Computed values

crystal & space group & case & theory & remark & result \\
\hline
rhombohedral WK3O3F3 & R3 & chlorine atom occupying an oxygen lattice site, site fraction 1/9 & RS-DDH & doubtful: the result may have an error that comes from the set-up or the analysis & maximum spin magnetic moment on a single atom 0.434 Bohr magnetons \\
hexagonal LaMg2 & P63/mmc & cadmium atom occupying a magnesium lattice site (site 1 of 2), site fraction 1/24 & HSE06 hybrid DFT & - & density of states N(E) averaged over approximately E_F ± 0.4 eV 0.813 states/eV per atom \\
rhombohedral Fe3Te8 & R-3 & nickel atom occupying an iron lattice site, site fraction 1/9 & r2SCAN+rVV10 & - & density of states N(E) averaged over approximately E_F ± 0.4 eV 0.421 states/eV per atom; net spin magnetisation per cell 11.99 Bohr magnetons; maximum spin magnetic moment on a single atom 1.910 Bohr magnetons \\
Cu3Sn & P63/mmc & As substituting for Cu, 1 in 18 & r2SCAN meta-GGA & - & a-axis lattice constant 5.636 Å; c 4.228 Å; average of the 12 shortest interatomic distances from the doping site 2.805 Å; volume change per atom 3.654 % \\